DFT results

At the r²SCAN level, an O atom (bonded to 1 In and 2 Ga; 2.61 Å from the defect) at an O vacancy holding one H (charge -1; as H on metal; the missing O was bonded to 1 In, 2 Ga and 1 Zn; nearest metals Zn at 1.6 Å, In at 2.0 Å, Ga at 2.3 Å, In at 3.2 Å and Ga at 3.4 Å) in reduced-density amorphous InGaZnO4 (ρ = 5.24 g cm⁻³) (remark: not checked against measurements; a learned potential made the glass; it may ionize in a larger cell; metals trap two of the electrons, and in HSE06 such forms are almost never as stable as charge +1; without the cell's charged background, about 0.2 eV higher per unit of positive charge; with the core hole its sign may differ) shows an initial-state O 1s core-level binding energy shift relative to the O average in the defect-free film of 0.19 eV and an O 1s binding energy shift without final-state effects, relative to the same atom in the absence of the defect of 0.23 eV. At the r²SCAN level, an O atom (bonded to 1 In, 1 Ga and 1 Zn; 3.61 Å from the defect) at interstitial H (charge +1; as a hydroxyl; nearest metals Ga at 2.3 Å, Zn at 2.4 Å, Ga at 2.8 Å, In at 3.1 Å and Zn at 3.2 Å) in a-In–Ga–Zn–O with cation ratio In:Ga:Zn = 4:2:3 (remark: not checked against measurements; a learned potential made the glass; without the cell's charged background, about 0.2 eV higher per unit of positive charge; with the core hole its sign may differ) shows an initial-state O 1s core-level binding energy shift relative to the O average in the defect-free film of -0.08 eV and an O 1s binding energy shift without final-state effects, relative to the same atom in the absence of the defect of 0.01 eV. At the r²SCAN level, an O atom (bonded to 1 In and 2 Ga; 3.45 Å from the defect) at interstitial H (charge +1; as a hydroxyl; nearest metals Ga at 2.3 Å, Ga at 2.3 Å, Zn at 2.4 Å, Zn at 2.5 Å and In at 2.6 Å) in amorphous In-Ga-Zn oxide (In:Ga:Zn = 2:2:1) (remark: not checked against measurements; a learned potential made the glass; includes a lasting rearrangement of the glass; without the cell's charged background, about 0.2 eV higher per unit of positive charge; with the core hole its sign may differ) shows an initial-state O 1s core-level binding energy shift relative to the O average in the defect-free film of -0.02 eV and an O 1s binding energy shift without final-state effects, relative to the same atom in the absence of the defect of -0.15 eV. At the r²SCAN level, an O atom (bonded to 1 In and 2 Ga; 3.25 Å from the defect) at interstitial H (charge +1; as a hydroxyl; nearest metals Ga at 2.5 Å, Ga at 2.7 Å, In at 2.7 Å, In at 2.7 Å and Ga at 2.8 Å) in non-crystalline In-Ga oxide of metal composition In:Ga = 1:1 (remark: not checked against measurements; a learned potential made the glass; without the cell's charged background, about 0.2 eV higher per unit of positive charge; with the core hole its sign may differ) shows an initial-state O 1s core-level binding energy shift relative to the O average in the defect-free film of 0.20 eV and an O 1s binding energy shift without final-state effects, relative to the same atom in the absence of the defect of 0.11 eV. At the r²SCAN level, an O atom (bonded to 2 In and 1 Ga; to 2 In, 1 Ga and 1 Zn without the defect; 2.34 Å from the defect) at an O vacancy holding one H (charge -1; as H on metal; the missing O was bonded to 2 In, 1 Ga and 1 Zn; nearest metals Zn at 1.9 Å, In at 2.0 Å, In at 2.5 Å, Ga at 2.6 Å and Zn at 3.2 Å) in amorphous In-Ga-Zn oxide (In:Ga:Zn = 2:1:2) (remark: not checked against measurements; a learned potential made the glass; metals trap two of the electrons, and in HSE06 such forms are almost never as stable as charge +1; without the cell's charged background, about 0.2 eV higher per unit of positive charge; with the core hole its sign may differ) shows an initial-state O 1s core-level binding energy shift relative to the O average in the defect-free film of 0.09 eV and an O 1s binding energy shift without final-state effects, relative to the same atom in the absence of the defect of 0.40 eV. At the r²SCAN level, an O atom (neighbours Ga at 1.85 Å (which has 4 O), Ga at 1.92 Å (4 O), Ga at 1.99 Å (4 O); 2.22 Å from the defect) at an O vacancy (charge +2; the missing O was bonded to 4 Ga; nearest metals Ga at 1.9 Å, Ga at 2.1 Å, Ga at 2.2 Å, Ga at 2.4 Å and Ga at 3.6 Å) in non-crystalline Ga-Zn oxide of metal composition Ga:Zn = 5:1 (remark: not checked against measurements; a learned potential made the glass; without the cell's charged background, about 0.2 eV higher per unit of positive charge; with the core hole its sign may differ) shows an initial-state O 1s core-level binding energy shift relative to the O average in the defect-free film of 1.04 eV and an O 1s binding energy shift without final-state effects, relative to the same atom in the absence of the defect of 1.13 eV. At the r²SCAN level, an O atom (bonded to 3 In; to 4 In without the defect; 3.33 Å from the defect) at an O vacancy (charge 0; the missing O was bonded to 3 In and 1 Ga; nearest metals In at 1.3 Å, Ga at 2.0 Å, In at 2.4 Å, In at 2.5 Å and Zn at 3.1 Å) in amorphous In-Ga-Zn oxide (In:Ga:Zn = 1:2:1) (remark: not checked against measurements; a learned potential made the glass; with the core hole its sign may differ) shows an initial-state O 1s core-level binding energy shift relative to the O average in the defect-free film of -0.17 eV and an O 1s binding energy shift without final-state effects, relative to the same atom in the absence of the defect of -0.07 eV. At the r²SCAN level, an O atom (bonded to 2 Ga and 1 Zn; 2.77 Å from the defect) at interstitial H (charge -1; as a hydroxyl; nearest metals Zn at 2.4 Å, Ga at 2.6 Å, Ga at 2.7 Å, Zn at 3.0 Å and Ga at 3.0 Å) in amorphous In-Ga-Zn oxide (In:Ga:Zn = 1:1:2) (remark: not checked against measurements; a learned potential made the glass; metals trap two of the electrons, and in HSE06 such forms are almost never as stable as charge +1; without the cell's charged background, about 0.2 eV higher per unit of positive charge; with the core hole its sign may differ) shows an initial-state O 1s core-level binding energy shift relative to the O average in the defect-free film of 0.09 eV and an O 1s binding energy shift without final-state effects, relative to the same atom in the absence of the defect of -0.22 eV. At the r²SCAN level, an O atom (bonded to 2 In and 2 Ga; 3.31 Å from the defect) at interstitial H (charge +1; as a hydroxyl; nearest metals Ga at 2.4 Å, In at 2.5 Å, Ga at 2.6 Å, In at 2.7 Å and Ga at 2.8 Å) in non-crystalline In-Ga oxide of metal composition In:Ga = 1:2 (remark: not checked against measurements; a learned potential made the glass; without the cell's charged background, about 0.2 eV higher per unit of positive charge; with the core hole its sign may differ) shows an initial-state O 1s core-level binding energy shift relative to the O average in the defect-free film of 0.32 eV and an O 1s binding energy shift without final-state effects, relative to the same atom in the absence of the defect of 0.12 eV. According to r²SCAN, an O atom (neighbours In at 2.08 Å (which has 5 O), In at 2.12 Å (5 O), In at 2.24 Å (6 O), In at 2.27 Å (6 O); 3.43 Å from the defect) at an O vacancy (charge +2; the missing O was bonded to 4 In; nearest metals In at 2.3 Å, In at 2.5 Å, In at 2.6 Å, In at 2.7 Å and Zn at 3.2 Å) in non-crystalline In-Zn oxide of metal composition In:Zn = 5:1 (remark: not checked against measurements; a learned potential made the glass; without the cell's charged background, about 0.2 eV higher per unit of positive charge; with the core hole its sign may differ) has an initial-state O 1s core-level binding energy shift relative to the O average in the defect-free film of 0.18 eV and an O 1s binding energy shift without final-state effects, relative to the same atom in the absence of the defect of -0.35 eV. According to r²SCAN, an O atom (bonded to 2 In and 2 Zn; to 1 In, 1 Ga and 2 Zn without the defect; 3.48 Å from the defect) at interstitial H (charge -1; as a hydroxyl; nearest metals In at 2.6 Å, In at 2.6 Å, Ga at 2.7 Å, Zn at 2.8 Å and In at 3.1 Å) in a-In–Ga–Zn–O with cation ratio In:Ga:Zn = 3:1:2 (remark: not checked against measurements; a learned potential made the glass; it may ionize in a larger cell; metals trap two of the electrons, and in HSE06 such forms are almost never as stable as charge +1; without the cell's charged background, about 0.2 eV higher per unit of positive charge; with the core hole its sign may differ) has an initial-state O 1s core-level binding energy shift relative to the O average in the defect-free film of -0.37 eV and an O 1s binding energy shift without final-state effects, relative to the same atom in the absence of the defect of -0.26 eV. According to r²SCAN, an O atom (bonded to 2 In and 2 Zn; 2.11 Å from the defect) at an O vacancy holding two H (charge +2; as one H on metal and a hydroxyl; the missing O was bonded to 3 In and 1 Zn; nearest metals Zn at 2.1 Å, In at 2.1 Å, In at 2.2 Å, In at 2.7 Å and Zn at 2.8 Å) in amorphous In-Zn oxide (In:Zn = 1:3) (remark: not checked against measurements; a learned potential made the glass; without the cell's charged background, about 0.2 eV higher per unit of positive charge; with the core hole its sign may differ) has an initial-state O 1s core-level binding energy shift relative to the O average in the defect-free film of -0.01 eV and an O 1s binding energy shift without final-state effects, relative to the same atom in the absence of the defect of 0.10 eV.